Calculated properties

## NaGaSe₂ in P6̄m2, No. 187
LDA results
remark: doubtful: it includes the strain energy of another functional's geometry
formation energy: -0.24 eV per atom

## NbTi₃O₈ in C222, No. 21
LDA results
remark: doubtful: it includes the strain energy of another functional's geometry
formation energy: -3.32 eV per atom

## Ga₂AlPAs₂ in Cm, No. 8
PET-OMAD-S (machine-learned potential) results
formation energy: -0.38 eV per atom

## ordered HTa₀.₅Nb₀.₅Se₃ in R3, No. 146
SevenNet-0 (machine-learned potential) results
remark: doubtful: it includes the strain energy of another functional's geometry
formation energy: -0.35 eV per atom

## HfZrSi2O8 in P2
PBE results
formation energy: -2.83 eV per atom

## KYZr₂O₆ in Amm2, No. 38
LAK results
formation energy: -3.49 eV per atom

## LaTiNO2 in I212121
r2SCAN results
formation energy: -3.05 eV per atom

## Sc₂Ru₃Cu₃C₂ in P4mm, No. 99
revPBE results
remark: doubtful: it includes the strain energy of another functional's geometry
formation energy: -0.09 eV per atom

## Pd2SeTe, sheet
MACE-MPA-0 (machine-learned potential) results
formation energy: -0.22 eV per atom

## Rb2NaBiF6 in P4/mmm
PET-MAD-S 1.6 (machine-learned potential) results
formation energy: -2.80 eV per atom

## rutile IrO₂
r2SCAN results
formation energy: -0.95 eV per atom
experiment: formation enthalpy -242.7 kJ/mol, or -0.8385 eV/atom (298.15 K)

## ordered SnSeTe₀.₂₅S₀.₇₅, 2D sheet
PBE results
formation energy: -0.28 eV per atom

## ordered Cd₀.₅Zn₀.₅S₀.₅Se₀.₅ in P3m1, No. 156
PBE results
formation energy: -0.63 eV per atom

## AlB₃N₄ in Imm2, No. 44
PET-OMat-S (machine-learned potential) results
remark: doubtful: it includes the strain energy of another functional's geometry
formation energy: -0.86 eV per atom

## TiVCSn in P3m1, No. 156
PBE results
formation energy: 0.09 eV per atom

## KLiTa2O6 in R3
PBE results
remark: doubtful: it includes the strain energy of another functional's geometry
formation energy: -2.73 eV per atom